Computed values

## WZn₃N₄ in Pmn2₁
DFT-r2SCAN results
remark: no self-trapped carrier was found
hole self-trapping energy: 0.00 eV

## KInC₄N₄ in I4₁/a
DFT-r2SCAN results
hole self-trapping energy: 2.12 eV
depth of the self-trapped hole's level: 5.98 eV

## MgZnSi2As4 in I-4
DFT-r2SCAN results
remark: no self-trapped carrier was found
hole self-trapping energy: 0.00 eV

## Mg₃TeO₆ in R3
DFT-r2SCAN results
hole self-trapping energy: 0.98 eV
depth of the self-trapped hole's level: 2.34 eV
depth of the level of a hole self-trapped on O: 2.34 eV

## In2TeS2 in Cmc21
r2SCAN+rVV10 results
hole self-trapping energy: 0.20 eV
depth of the self-trapped hole's level: 0.66 eV

## KCuO in I4/mmm
DFT-r2SCAN results
hole self-trapping energy: 0.20 eV
depth of the self-trapped hole's level: 0.54 eV

## hexagonal Al₄SiC₄
DFT-r2SCAN results
remark: no self-trapped carrier was found
hole self-trapping energy: 0.00 eV

## Mg₄Li₁₀O₉ in P4₂/nmc
DFT-r2SCAN results
hole self-trapping energy: 0.711 eV
depth of the self-trapped hole's level: 1.91 eV

## ordered Ge₀.₅Si₀.₅O₂ in P3₁21
DFT-r2SCAN results
hole self-trapping energy: 0.803 eV
depth of the self-trapped hole's level: 2.15 eV

## chalcopyrite LiInTe2 in I-42d
DFT-r2SCAN results
remark: no self-trapped carrier was found
hole self-trapping energy: 0.00 eV

## YBaNaF₆ in P3
DFT-r2SCAN results
hole self-trapping energy: 1.73 eV
depth of the self-trapped hole's level: 4.45 eV

## Rb₃SnO₃NH₂ in P1̄
DFT-r2SCAN results
hole self-trapping energy: 0.784 eV
depth of the self-trapped hole's level: 1.88 eV

## Sc4In2O9 in P-3c1
DFT-r2SCAN results
hole self-trapping energy: 0.425 eV
depth of the self-trapped hole's level: 1.40 eV

## Ag2InGaO4 in P2/m
DFT-r2SCAN results
remark: no self-trapped carrier was found
hole self-trapping energy: 0.00 eV

## ordered In₀.₂₅Al₀.₇₅As in P4̄3m
DFT-r2SCAN results
remark: no self-trapped carrier was found
hole self-trapping energy: 0.00 eV

## BeZn₄S₅ in I4̄
DFT-r2SCAN results
remark: no self-trapped carrier was found
hole self-trapping energy: 0.00 eV

## SnHfO₄ in P2/c
DFT-r2SCAN results
hole self-trapping energy: 0.69 eV
depth of the self-trapped hole's level: 1.89 eV
depth of the level of a hole self-trapped on O: 1.89 eV

## HfCaO₃ in R3̄
DFT-r2SCAN results
hole self-trapping energy: 0.69 eV
depth of the self-trapped hole's level: 2.13 eV
depth of the level of a hole self-trapped on O: 2.13 eV

## Sc₂Ba₂O₅ in Ima2
DFT-r2SCAN results
hole self-trapping energy: 0.40 eV
depth of the self-trapped hole's level: 1.27 eV

## Al₂CuAgS₄ in I4̄2m
DFT-r2SCAN results
remark: no self-trapped carrier was found
hole self-trapping energy: 0.00 eV

## SnZr₃O₈ in P1
DFT-r2SCAN results
hole self-trapping energy: 0.665 eV
depth of the self-trapped hole's level: 1.76 eV

## CaBiTaO5 in P1
DFT-r2SCAN results
hole self-trapping energy: 0.50 eV
depth of the self-trapped hole's level: 1.36 eV

## BaCu2GeS4 in P3121
DFT-r2SCAN results
remark: no self-trapped carrier was found
hole self-trapping energy: 0.00 eV

## ordered Cd₀.₂₅Zn₀.₇₅S in P4̄3m
r2SCAN+rVV10 results
remark: no self-trapped carrier was found
hole self-trapping energy: 0.00 eV

## tetragonal TiPbO₃
DFT-r2SCAN results
remark: no self-trapped carrier was found
hole self-trapping energy: 0.00 eV

## SnRbBr₃ in Pnma
DFT-r2SCAN results
hole self-trapping energy: 0.84 eV
depth of the self-trapped hole's level: 2.00 eV

## AlBiTeO₆ in P3̄1c
DFT-r2SCAN results
remark: no self-trapped carrier was found
hole self-trapping energy: 0.00 eV

## Al₂Na₂Si₃O₁₀ in Fdd2
DFT-r2SCAN results
hole self-trapping energy: 0.969 eV
depth of the self-trapped hole's level: 2.57 eV

## Na6O(SO4)2 in Fm-3m
r2SCAN+rVV10 results
hole self-trapping energy: 0.87 eV
depth of the self-trapped hole's level: 1.82 eV

## BeSnP2 in I-42d
DFT-r2SCAN results
remark: no self-trapped carrier was found
hole self-trapping energy: 0.00 eV

## spinel Sc₂MgSe₄ in Fd3̄m
r2SCAN+rVV10 results
remark: no self-trapped carrier was found
hole self-trapping energy: 0.00 eV

## ordered Cd₀.₇₅Zn₀.₂₅S in P4̄3m
r2SCAN+rVV10 results
remark: no self-trapped carrier was found
hole self-trapping energy: 0.00 eV